With HSE06, we obtain for trigonal In$_3$AsSe$_2$ [#156] a calculated band gap of 0.57 eV.
With r2SCAN, we obtain for hexagonal CuAuGa$_2$O$_4$ [#187] a net moment of 0.00 μB per atom.